Simulation summary

According to HISS, a regular C-C bond with added H and OH near the interface of SiO2 on the polar faces of 4H-SiC (model 4) (1.1 Å into the 4H-SiC from interface 1, the Si face, (0001), of 4H-SiC against SiO2) (remark: one site in one model; a lower structure may be missing; the defect moves or rebonds away from this site; a nearby site is lower; a lower state of another sort isn't counted; not checked against measurements) has a binding energy (positive if bound) relative to a free H atom and a free OH radical (Fermi level at mid-gap of 4H-SiC) of 3.21 eV.